{"compound": "BiSbSeBr", "space_group": "R-3m, No. 166", "method": "r2SCAN+rVV10", "K0 [GPa]": 24}
{"compound": "V2FeGe", "space_group": "Ama2, No. 40", "method": "r²SCAN", "highest magnetic moment on any atom [μB]": 2.11, "saturation magnetisation μ_0M_s [T]": 0.00, "unsigned degree of spin polarisation at EF [%]": 0.00, "FM stabilisation energy against the most favourable competing order [meV per magnetic atom]": -36}